Computed values

Compound & Symmetry & Method & Remark & ΔEf [eV per atom] \\
\hline
CaFeO4 & I41/a & DFT (r2SCAN) & doubtful: two programs disagree under PBEsol & -1.8 \\